Simulation summary

Task: estimate the r2SCAN+rVV10 result for non-crystalline Hf0.61Si0.39O2 (remark: a learned potential made the glass).
Answer: mean Z*_Hf 4.77 e, mean Z*_O -2.15 e and mean Z*_Si 3.57 e